Simulation summary

Formula; Space group; Method; Remark; Mixing energy relative to Nb3S and Nb3Se in the Pm-3n structure [meV/atom]
ordered Nb3Se0.5S0.5; Pm-3; MS-PBEl; doubtful: it includes the strain energy of another functional's geometry; 5.852